First-principles data

Within DFT (LDA), Br2ILa (space group #36) (remark: doubtful: it includes the strain energy of another functional's geometry) is found to have a formation energy referenced to the Cmcm phases of LaI3 and LaBr3 of 9.000 meV atom⁻¹.